First-principles data

Q: What does r2SCAN give for H1 K1 O4 Ra1 Si1 (space group P21)?
A: The Vzz(K) is -1.78 ×10²¹ V/m², the ηQ(K) is 0.58, the K NQCC (absolute value) is 2.59 MHz, the highest-frequency K NQR line is 1.37 MHz, the Vzz(Ra) is -27.0 ×10²¹ V/m² and the ηQ(Ra) is 0.28.

Q: What does HSE06 give for Cr1 P2 (space group Cmc21)?
A: The calculated VBM–CBM gap is 0.25 eV.

Task: estimate the r2SCAN result for Ag1 La6 Sn1 (space group I4/mmm).
Answer: La 5d partial density of states at the Fermi level per eV per La atom 0.78, La 4f partial density of states at the Fermi level per eV per La atom 0.075, Ag 4d partial density of states at the Fermi level per eV per Ag atom 0.039, Sn 5s partial density of states at the Fermi level per eV per Sn atom 0.021 and Sn 5p partial density of states at the Fermi level per eV per Sn atom 0.30

Q: What does r2SCAN give for Ag1 Ga1 Mg1 (space group I4mm)?
A: The free-carrier plasma energy without interband screening is 7.18 eV, the smallest principal Drude plasma energy ħω_p is 3.31 eV, the lowest-energy plasmon is 11.06 eV, the plasmonic quality factor −ε1/ε2 at 633 nm is 0.36, the solar energy absorption of an opaque layer is 26 % and the visible light transmittance of a 10 nm film is 16 %.

Task: estimate the r2SCAN result for D019 CrCo3 (space group P63/mmc).
Answer: K0 168 GPa

Q: What does r2SCAN give for Ga4 La2 Sr1 (space group Immm)?
A: The Ga 4p electron count per atom (filled states) is 2.4 and the occupied Ga 4p band centre relative to EF is -1.79 eV.

Task: estimate the r2SCAN result for Ba1 Ir1 Zn3 (space group Imma).
Answer: unscreened plasma frequency 3.42 eV, Fermi-surface rms average of vF 5.27 ×10⁵ m/s, interconnect figure of merit ρλ 24.0 ×10⁻¹⁶ Ω m², ωp,min 2.99 eV, largest principal value of ωp 4.01 eV and figure of merit ρλ along the optimal transport axis 17.5 ×10⁻¹⁶ Ω m²

Task: estimate the r2SCAN result for K3Li2HgF8 (space group P-3m1).
Answer: density of states at the Fermi energy including spin-orbit interaction 0.60 per eV per atom

Task: estimate the r2SCAN result for La2Rh2Ir5 (space group R-3m).
Answer: absorption cross section per particle volume (C_abs/V) for a small sphere immersed in water, 400 to 700 nm 11 μm²/μm³ and absorption cross section per particle volume (C_abs/V) for a small sphere immersed in water, 700 to 1350 nm 3.3 μm²/μm³

Task: estimate the r2SCAN result for As4 Hf1 Pd4 Ti2 (space group Pm).
Answer: E_f -0.77 eV/atom

Q: What does r2SCAN+rVV10 give for Cu2CdI2Br2 (space group P2)?
A: The electron effective mass mn* (density of states) is 0.25 m_e, the effective density of states in the conduction band at 300 K is 3.2e+18 per cm³, the E_CB2 − E_CB1 is 1.84 eV, the effective mass of a hole (m*h) is 1.9 m_e, the hole DOS mass mdh is 2.8 m_e and the valence-band effective DOS at 300 K is 1.2e+20 per cm³.

Q: What does r2SCAN give for As1 Sc2 Sn1 (space group Cmcm)?
A: The E_f is -1.09 eV/atom.